Calculated properties

SiH3N(CH3)2* → N(CH3)2* + SiH3* on Mo-precovered, Si-terminated Mo3Si(110) (17.7 Mo/nm²), simulation cell of 1.35 nm² in the surface plane; harmonic transition-state theory on r²SCAN+rVV10//rev-vdW-DF2 (remark: the same calculation in rev-vdW-DF2 missed its lab check on clean surfaces' barriers; it may split as it lands; may be too fast, as any rise to the separated fragments isn't counted; further bonds break past the saddle); log10 of the forward rate constant in s⁻¹ at 200 °C 12.3; log10 of the forward rate constant in s⁻¹ at 300 °C 12.5; log10 of the forward rate constant in s⁻¹ at 400 °C 12.7
Ni_3 cluster on W(110) with a 1/2 ML (2×1) O overlayer in threefold hollows, most stable cluster geometry obtained, surface reaction not included; RPBE (remark: the same calculation in r2SCAN+rVV10 missed its lab check; a much lower form may have been missed; a cluster reacted with the surface in this method; the heaped form may be barely stable, or a saddle); island binding energy per atom with respect to well-separated adatoms (> 0 if bound) 0.15 eV; energy to remove one atom from the cluster as an isolated adatom 0.28 eV; E/atom above the bulk metal 0.57 eV; Eb/n relative to isolated gas-phase atoms (positive = bound) 3.57 eV
fluorinated w-ZnO(10-10) (11.9 F/nm²), ligand transfer F* + CH3COCl → Cl* + CH3COF, which hands Cl to a top Zn atom (originally bonded to 4 F and 1 O), lateral cell area of 1.34 nm²; r²SCAN+rVV10 (remark: this method missed its lab check on barriers; a higher saddle may lie on the way; the barrier may be largely the molecule's release from another site; the surface is metastable, as it has a lower form); transition state energy with respect to the separated reactants -0.58 eV; reverse activation energy from the adsorbed products 0.54 eV
a-In–Ga–Zn–O with cation ratio In:Ga:Zn = 1:3:6, O atom (bonded to 1 In and 3 Zn; 2.75 Å from the defect) at an O vacancy (charge 0; the missing O was bonded to 1 Ga and 3 Zn; nearest metals Ga at 1.6 Å, Zn at 1.6 Å, Zn at 2.1 Å, Zn at 2.4 Å and Ga at 3.4 Å); r²SCAN (remark: not checked against measurements; a learned potential made the glass; with the core hole its sign may differ); O 1s binding energy shift in the initial-state approximation, relative to the O mean in the pristine film 0.48 eV; initial-state O 1s core-level shift (CLS) from the same atom's binding energy in the pristine structure 0.17 eV
α-quartz SiO2(10-10) (vicinal silanol density 7.6 nm⁻²), surface O atom (bonded to Si, and to In of the adsorbate; accepting an H bond from O; 0.3 Å below the adsorbate-free surface's top heavy atom) beside the adsorbed product of the step O-H* + InMe3 → O-InMe2* + CH4, adsorbed at an areal density of 0.76/nm²; r²SCAN on r²SCAN+rVV10 geometries (remark: the product may have lower forms); net Bader charge of the oxygen atom in the ground state -1.51 e; O Bader charge (core-hole state, incl. hole charge) -0.86 e
interstitial hydrogen near the interface between Si2N2O and Si(001), 4.5 Å from interface 2 in a-Si2N2O, bonded to 1 N for q = +1 and to 1 N for q = -1; HSE06 (remark: one site in one model; its rebonding leaves an atom further out short of a bond; the H stays a proton, with its electrons on the stack's own atoms; its depth differs with its charge; this method missed its lab check); effective correlation energy U for defect charge q = 0 -4.68 eV
amorphous Hf0.5Zr0.5O2 on an amorphous SiO2 substrate, Hf atom (bonded to 1 H at 1.80 Å and 5 O at 2.04 to 2.27 Å; bonded to the added H; 1.0 Å into the amorphous Hf0.5Zr0.5O2 from the interface) at interstitial H (charge -1; 0.5 Å into the amorphous SiO2 from the interface) in a stack; r²SCAN ΔSCF on HSE06 geometries (remark: atoms' shifts narrowly missed their lab check; one small model of the interface; includes a wider rearrangement of the stack; the frozen core made Hf's shifts 21% too large in test molecules); EB − ⟨EB⟩ for Hf 4f (average taken inside the amorphous Hf0.5Zr0.5O2 without the defect) -0.25 eV
an O vacancy with 2 N in place of 2 O beside it near the interface of orthorhombic Hf0.5Zr0.5O2(100) on amorphous Al2O3, 0.7 Å into the amorphous Al2O3 from interface 1; r²SCAN (remark: one site in one model; a lower structure may be missing; not checked against measurements); passivation reaction energy (negative if exothermic) exchanging atoms with N2 molecules and O2 molecules (Fermi level at mid-gap of orthorhombic Hf0.5Zr0.5O2) 8.16 eV
CH3OH* → CH3* + OH* on Rh(111) precovered with 11.9 F atoms/nm², simulation cell of 1.01 nm² in the surface plane; rev-vdW-DF2; C-O bond length in the transition state (breaking bond) 2.41 Å; modulus of the imaginary harmonic frequency of the transition structure on a rigid slab 351 cm-1; Bader charge on the adsorbate in the transition state (net) 0.23 e; ZPE(TS) − ZPE(reactant state) -0.14 eV
rutile TiO2 in P42/mnm, Ag on Ti's site, charge 0, spin 1/2, about D2h symmetry, nucleus: Ti with 6 O at 1.90 to 2.01 Å, 3.6 Å from the atom with the most spin, mean of 4 alike; r²SCAN on HSE06 geometries (remark: hardly checked against measurements for such a metal; this charge is never the stable one; in a test radical the isotropic part was over 25% off the all-electron value); ⁴⁷Ti Fermi contact term a_iso -0.34 MHz; dipolar hyperfine constant T for ⁴⁷Ti (A∥ = a_iso + 2T) -0.68 MHz
a-In–Ga–Zn–O with cation ratio In:Ga:Zn = 10:1:1, O atom (neighbours In at 2.05 Å (which has 5 O), In at 2.07 Å (6 O), In at 2.12 Å (5 O)), defect-free quenched configuration #5; LAK ΔSCF on r²SCAN geometries (remark: not checked against measurements; a learned potential made the glass); O 1s core-level shift (CLS) from the mean O binding energy in the pristine film 0.20 eV
reaction Ir(C2H4)2(Cp)* + O* → Ir(C2H4)2* + cyclo[CH(O)CHCHCHCH]* on Ir(211); RPBE//rev-vdW-DF2 (remark: this method puts whole depositions too far uphill; an adsorbate's ring lies on the surface, and has nearly left its metal); reaction energy for separately adsorbed reactants and products -0.11 eV
clean (110) surface of GaAs, reaction H2S(g) → SH* + H* (dissociative adsorption; SH goes to the Ga atom and H to the As atom) at two top atoms that face each other across a trough (bare Ga and bare As), 1.35 nm² slab cell; r²SCAN+rVV10; Bader charge of reacting Ga (TS) 0.84 e; Bader charge of reacting As (TS) -0.57 e; Bader charge of reacting S (TS) -0.39 e; Bader charge of reacting H (TS) 0.08 e
a-In–Ga–Zn–O with cation ratio In:Ga:Zn = 2:1:3, O atom (neighbours Ga at 1.89 Å (which has 4 O), Zn at 1.96 Å (4 O), Zn at 2.07 Å (4 O), In at 2.38 Å (3 O); 3.18 Å from the defect) at an O vacancy (charge 0; the missing O was bonded to 2 In and 2 Zn; nearest metals In at 1.6 Å, Zn at 1.8 Å, In at 2.3 Å, Zn at 2.5 Å and Zn at 3.4 Å); LAK ΔSCF on r²SCAN geometries (remark: not checked against measurements; a learned potential made the glass); O 1s core-level shift (CLS) from the mean O binding energy in the pristine film -0.01 eV
GeO2 on Ge(001), O atom (bonded to 2 Ge at 1.76 Å with an angle of 136°; 3.5 Å from the defect's centre; 0.9 Å into the amorphous GeO2 from the interface) at a Ge dangling bond (backed by three Ge) (charge 0; spin moment 1 μB; 1.5 Å into the Ge from the interface) in a stack; HSE06 (remark: one small model of the interface); ground-state intrinsic atomic orbital (IAO) charge on the oxygen atom -0.83 e
TiRu in Pm-3m, N trapped at a vacancy of Ru, N coordination: 1 Ru + 4 Ti; PBEsol on rescaled r²SCAN geometries (remark: not checked against measurements); Eb of interstitial N to the vacancy (no ZPE, Eb > 0 for attraction) 1.70 eV; N–vacancy binding energy (relative to interstitial N, positive for attraction, with r2SCAN ZPE correction) 1.69 eV